compound & symmetry & system & functional & VBM depth below vacuum [eV] \\
\hline
La2MgTiO6 & P21/c & (10-1) surface, ending in O over O and O, from the bulk band edges & r2SCAN & 6.31 \\